At the DFT-r2SCAN level, an O atom (bonded to 1 In and 2 Ga; 3.23 Å from the defect) at an O vacancy (charge 0; the missing O was bonded to 2 In and 2 Ga; nearest metals Ga at 1.0 Å, Ga at 2.2 Å, In at 2.2 Å, In at 2.8 Å and Ga at 3.2 Å) in amorphous In-Ga oxide (In:Ga = 1:5) (remark: such values missed their lab check; a learned potential made the glass) shows a quadrupole coupling C_Q of ¹⁷O of 5.71 MHz and a field-gradient asymmetry η of 0.24.
At the DFT-r2SCAN level, an O atom (bonded to 1 In and 3 Zn at 1.93 to 2.27 Å) in amorphous In-Zn oxide (In:Zn = 2:1) (defect-free, quenched sample 8) (remark: such values missed their lab check; a learned potential made the glass; the sign means little, as η is near 1) shows a quadrupole coupling C_Q of ¹⁷O of 1.94 MHz and a field-gradient asymmetry η of 0.98.